First-principles data

Crystal & Space group & System & Method & E_form [eV] \\
\hline
ScFeGe & P4/nmm & neutral Sc-on-Ge antisite, 24-atom cell, from the pure elements & r2SCAN+rVV10 & 3.5 \\